DFT results

| crystal | method | charge on the silicon centre in the product by Hirshfeld partitioning [e] | charge on the germanium centre in the product by Hirshfeld partitioning [e] |
|---|---|---|---|
| gas-phase reaction between SiH(CH3)3 and GeH2 yielding the insertion product CH3GeH2SiH(CH3)CH3 | ωB97X-D3(BJ) | 0.26 | 0.20 |